First-principles data

amorphous InGaZnO_x (In/Ga/Zn molar ratio 1/4/1), O atom (neighbours Ga at 1.80 Å (which has 4 O), Ga at 1.85 Å (4 O), Ga at 2.30 Å (4 O); 2.71 Å from the defect) at an O vacancy (charge +1; the missing O was bonded to 2 Ga and 1 Zn; nearest metals Ga at 1.7 Å, Ga at 2.5 Å, Zn at 2.6 Å, Ga at 2.9 Å and Ga at 3.5 Å)
functional: r2SCAN
remark: a learned potential made the glass; it may ionize in a larger cell; this form is never the stable one in HSE06
s-like net spin within the atom's PAW radius: 0.013 electrons
p spin population ρ_p inside the atom's PAW sphere: 0.027 electrons

amorphous InGaZnO4, In atom (neighbours O at 2.05, 2.08, 2.13, 2.15 and 2.20 Å; nearest metal Zn at 2.98 Å; 3.14 Å from the defect) at an O vacancy holding one H (charge 0; as H on metal; the missing O was bonded to 1 In, 1 Ga and 2 Zn; nearest metals Zn at 2.0 Å, Zn at 2.0 Å, Ga at 2.5 Å, In at 2.6 Å and Ga at 3.3 Å)
functional: LAK on r²SCAN geometries
remark: a learned potential made the glass; this form is never the stable one in HSE06
s-like net spin within the atom's PAW radius: 0.001 electrons
p spin population ρ_p inside the atom's PAW sphere: 0.002 electrons
d-orbital spin population in the atom's PAW sphere: 0.001 electrons